DFT results

compound, symmetry, system, functional, result
PbPt2S3, "P41212, no. 92", temperature: 300, r²SCAN, "r2SCAN Boltzmann-transport lattice thermal conductivity κl along the best-conducting direction at room temperature 2.81 W/m·K; average lattice thermal conductivity κL at room temperature without isotope scattering (Boltzmann transport equation, r2SCAN) 2.53 W/m·K; r2SCAN BTE 4ph share of heat-carrying phonon scattering at room temperature 10.7 %; Λ50 at room temperature (phonon BTE, r2SCAN) 10.6 nm; lattice thermal conductivity along the a axis at room temperature from the Boltzmann transport equation with r2SCAN 2.81 W/m·K; κ_lat,b (300 K, BTE, r2SCAN) 2.81 W/m·K"
CsGeTe2, P21/c, temperature: 300, r2SCAN+rVV10, "r2SCAN Boltzmann-transport lattice thermal conductivity κl along the best-conducting direction at room temperature 0.94 W/m·K; average lattice thermal conductivity κL at room temperature without isotope scattering (Boltzmann transport equation, r2SCAN) 0.68 W/m·K; r2SCAN BTE 4ph share of heat-carrying phonon scattering at room temperature 9.2 %; Λ50 at room temperature (phonon BTE, r2SCAN) 8.6 nm; lattice thermal conductivity along the a axis at room temperature from the Boltzmann transport equation with r2SCAN 0.94 W/m·K; κ_lat,b (300 K, BTE, r2SCAN) 0.47 W/m·K"
ScSbO4, "Pnc2, no. 30", -, r²SCAN, r2SCAN Boltzmann-transport lattice thermal conductivity κl along the best-conducting direction at room temperature 19.22 W/m·K; r2SCAN lattice thermal conductivity to linear CTE ratio κL/α at room temperature 4.25 MW/m
RbNaMgCl4, "Pmc21, no. 26", -, r²SCAN, r2SCAN Boltzmann-transport lattice thermal conductivity κl along the best-conducting direction at room temperature 1.54 W/m·K
ZrSn2O6, "Cmmm, no. 65", temperature: 300, r²SCAN, "r2SCAN Boltzmann-transport lattice thermal conductivity κl along the best-conducting direction at room temperature 33.36 W/m·K; average lattice thermal conductivity κL at room temperature without isotope scattering (Boltzmann transport equation, r2SCAN) 25.54 W/m·K; r2SCAN BTE 4ph share of heat-carrying phonon scattering at room temperature 4.7 %; Λ50 at room temperature (phonon BTE, r2SCAN) 57.0 nm; lattice thermal conductivity along the a axis at room temperature from the Boltzmann transport equation with r2SCAN 19.85 W/m·K; κ_lat,b (300 K, BTE, r2SCAN) 21.20 W/m·K"
MgHgSi2As4, "I-4, no. 82", -, r²SCAN, r2SCAN Boltzmann-transport lattice thermal conductivity κl along the best-conducting direction at room temperature 3.68 W/m·K
CdSbAs, I212121, temperature: 300, r2SCAN+rVV10, "r2SCAN Boltzmann-transport lattice thermal conductivity κl along the best-conducting direction at room temperature 3.46 W/m·K; average lattice thermal conductivity κL at room temperature without isotope scattering (Boltzmann transport equation, r2SCAN) 2.61 W/m·K; r2SCAN BTE 4ph share of heat-carrying phonon scattering at room temperature 13.6 %; Λ50 at room temperature (phonon BTE, r2SCAN) 66.4 nm; lattice thermal conductivity along the a axis at room temperature from the Boltzmann transport equation with r2SCAN 1.89 W/m·K; κ_lat,b (300 K, BTE, r2SCAN) 2.45 W/m·K"
AlAsO4, I41md, "temperature: 300, grain: 20", r²SCAN, "r2SCAN Boltzmann-transport lattice thermal conductivity κl along the best-conducting direction at room temperature 31.23 W/m·K; average lattice thermal conductivity κL at room temperature without isotope scattering (Boltzmann transport equation, r2SCAN) 27.99 W/m·K; r2SCAN BTE 4ph share of heat-carrying phonon scattering at room temperature 2.6 %; Λ50 at room temperature (phonon BTE, r2SCAN) 78.2 nm; lattice thermal conductivity along the a axis at room temperature from the Boltzmann transport equation with r2SCAN 26.33 W/m·K; κ_lat,b (300 K, BTE, r2SCAN) 26.33 W/m·K"
β-hafnium oxide phosphate, -, -, r²SCAN, r2SCAN Boltzmann-transport lattice thermal conductivity κl along the best-conducting direction at room temperature 7.65 W/m·K
Rb2PbGe, "C2, no. 5", temperature: 300, r2SCAN+rVV10, "r2SCAN Boltzmann-transport lattice thermal conductivity κl along the best-conducting direction at room temperature 0.27 W/m·K; average lattice thermal conductivity κL at room temperature without isotope scattering (Boltzmann transport equation, r2SCAN) 0.24 W/m·K; r2SCAN BTE 4ph share of heat-carrying phonon scattering at room temperature 15.6 %; Λ50 at room temperature (phonon BTE, r2SCAN) 16.5 nm; lattice thermal conductivity along the a axis at room temperature from the Boltzmann transport equation with r2SCAN 0.23 W/m·K; κ_lat,b (300 K, BTE, r2SCAN) 0.23 W/m·K"
ZnB2O4, I-4, temperature: 300, r²SCAN, "r2SCAN Boltzmann-transport lattice thermal conductivity κl along the best-conducting direction at room temperature 29.15 W/m·K; average lattice thermal conductivity κL at room temperature without isotope scattering (Boltzmann transport equation, r2SCAN) 30.23 W/m·K; r2SCAN BTE 4ph share of heat-carrying phonon scattering at room temperature 3.8 %; Λ50 at room temperature (phonon BTE, r2SCAN) 228.9 nm; lattice thermal conductivity along the a axis at room temperature from the Boltzmann transport equation with r2SCAN 29.15 W/m·K; κ_lat,b (300 K, BTE, r2SCAN) 29.15 W/m·K"
CuAu-type copper indium sulfide, -, -, r²SCAN, r2SCAN Boltzmann-transport lattice thermal conductivity κl along the best-conducting direction at room temperature 10.00 W/m·K
Be2B2O5, "Imm2, no. 44", temperature: 300, r²SCAN, "r2SCAN Boltzmann-transport lattice thermal conductivity κl along the best-conducting direction at room temperature 141.72 W/m·K; average lattice thermal conductivity κL at room temperature without isotope scattering (Boltzmann transport equation, r2SCAN) 81.52 W/m·K; r2SCAN BTE 4ph share of heat-carrying phonon scattering at room temperature 3.0 %; Λ50 at room temperature (phonon BTE, r2SCAN) 70.5 nm; lattice thermal conductivity along the a axis at room temperature from the Boltzmann transport equation with r2SCAN 141.72 W/m·K; κ_lat,b (300 K, BTE, r2SCAN) 45.83 W/m·K"
Cu2TiSe3, "Pmmn, no. 59", temperature: 300, r2SCAN+rVV10, "r2SCAN Boltzmann-transport lattice thermal conductivity κl along the best-conducting direction at room temperature 4.11 W/m·K; average lattice thermal conductivity κL at room temperature without isotope scattering (Boltzmann transport equation, r2SCAN) 2.88 W/m·K; r2SCAN BTE 4ph share of heat-carrying phonon scattering at room temperature 12.1 %; Λ50 at room temperature (phonon BTE, r2SCAN) 34.6 nm; lattice thermal conductivity along the a axis at room temperature from the Boltzmann transport equation with r2SCAN 4.11 W/m·K; κ_lat,b (300 K, BTE, r2SCAN) 3.38 W/m·K"
Cu3TiTa3O11, "Cc, no. 9", temperature: 300, r²SCAN, "r2SCAN Boltzmann-transport lattice thermal conductivity κl along the best-conducting direction at room temperature 2.19 W/m·K; average lattice thermal conductivity κL at room temperature without isotope scattering (Boltzmann transport equation, r2SCAN) 1.61 W/m·K; r2SCAN BTE 4ph share of heat-carrying phonon scattering at room temperature 19.6 %; Λ50 at room temperature (phonon BTE, r2SCAN) 3.1 nm; lattice thermal conductivity along the a axis at room temperature from the Boltzmann transport equation with r2SCAN 1.29 W/m·K; κ_lat,b (300 K, BTE, r2SCAN) 1.35 W/m·K"
M-yttrium tantalate, "C2/c, no. 15", -, r²SCAN, r2SCAN Boltzmann-transport lattice thermal conductivity κl along the best-conducting direction at room temperature 6.47 W/m·K
Cu2CdGeSe3S, Cm, -, r²SCAN, r2SCAN Boltzmann-transport lattice thermal conductivity κl along the best-conducting direction at room temperature 4.40 W/m·K
yttrium oxyorthogermanate, "Pnma, no. 62", temperature: 300, r²SCAN, "r2SCAN Boltzmann-transport lattice thermal conductivity κl along the best-conducting direction at room temperature 11.89 W/m·K; average lattice thermal conductivity κL at room temperature without isotope scattering (Boltzmann transport equation, r2SCAN) 8.65 W/m·K; r2SCAN BTE 4ph share of heat-carrying phonon scattering at room temperature 2.8 %; Λ50 at room temperature (phonon BTE, r2SCAN) 75.7 nm; lattice thermal conductivity along the a axis at room temperature from the Boltzmann transport equation with r2SCAN 7.08 W/m·K; κ_lat,b (300 K, BTE, r2SCAN) 11.89 W/m·K"
MgSi11C11, P3m1, temperature: 300, r²SCAN, "r2SCAN Boltzmann-transport lattice thermal conductivity κl along the best-conducting direction at room temperature 143.76 W/m·K; average lattice thermal conductivity κL at room temperature without isotope scattering (Boltzmann transport equation, r2SCAN) 132.64 W/m·K; r2SCAN BTE 4ph share of heat-carrying phonon scattering at room temperature 3.7 %; Λ50 at room temperature (phonon BTE, r2SCAN) 100.0 nm; lattice thermal conductivity along the a axis at room temperature from the Boltzmann transport equation with r2SCAN 143.76 W/m·K; κ_lat,b (300 K, BTE, r2SCAN) 143.76 W/m·K"
MgIn2N2, "R-3m, no. 166", "temperature: 300, grain: 20", r2SCAN+rVV10, "r2SCAN Boltzmann-transport lattice thermal conductivity κl along the best-conducting direction at room temperature 11.17 W/m·K; average lattice thermal conductivity κL at room temperature without isotope scattering (Boltzmann transport equation, r2SCAN) 11.00 W/m·K; r2SCAN BTE 4ph share of heat-carrying phonon scattering at room temperature 6.0 %; Λ50 at room temperature (phonon BTE, r2SCAN) 39.4 nm; lattice thermal conductivity along the a axis at room temperature from the Boltzmann transport equation with r2SCAN 11.17 W/m·K; κ_lat,b (300 K, BTE, r2SCAN) 11.17 W/m·K"
MgZn2O3, Cmc21, -, r²SCAN, r2SCAN Boltzmann-transport lattice thermal conductivity κl along the best-conducting direction at room temperature 29.87 W/m·K
Al2SeO6, "Pnnm, no. 58", temperature: 300, r²SCAN, "r2SCAN Boltzmann-transport lattice thermal conductivity κl along the best-conducting direction at room temperature 30.24 W/m·K; average lattice thermal conductivity κL at room temperature without isotope scattering (Boltzmann transport equation, r2SCAN) 27.65 W/m·K; r2SCAN BTE 4ph share of heat-carrying phonon scattering at room temperature 1.7 %; Λ50 at room temperature (phonon BTE, r2SCAN) 70.1 nm; lattice thermal conductivity along the a axis at room temperature from the Boltzmann transport equation with r2SCAN 22.65 W/m·K; κ_lat,b (300 K, BTE, r2SCAN) 30.24 W/m·K"
PbNd3MgSb3O14, "R-3m, no. 166", temperature: 300, r²SCAN, "r2SCAN Boltzmann-transport lattice thermal conductivity κl along the best-conducting direction at room temperature 2.78 W/m·K; average lattice thermal conductivity κL at room temperature without isotope scattering (Boltzmann transport equation, r2SCAN) 2.74 W/m·K; r2SCAN BTE 4ph share of heat-carrying phonon scattering at room temperature 12.0 %; Λ50 at room temperature (phonon BTE, r2SCAN) 14.0 nm; lattice thermal conductivity along the a axis at room temperature from the Boltzmann transport equation with r2SCAN 2.78 W/m·K; κ_lat,b (300 K, BTE, r2SCAN) 2.78 W/m·K"
NdHfSi4C2N5, "Cc, no. 9", temperature: 300, r²SCAN, "r2SCAN Boltzmann-transport lattice thermal conductivity κl along the best-conducting direction at room temperature 3.58 W/m·K; average lattice thermal conductivity κL at room temperature without isotope scattering (Boltzmann transport equation, r2SCAN) 3.33 W/m·K; r2SCAN BTE 4ph share of heat-carrying phonon scattering at room temperature 9.5 %; Λ50 at room temperature (phonon BTE, r2SCAN) 5.3 nm; lattice thermal conductivity along the a axis at room temperature from the Boltzmann transport equation with r2SCAN 3.55 W/m·K; κ_lat,b (300 K, BTE, r2SCAN) 2.82 W/m·K"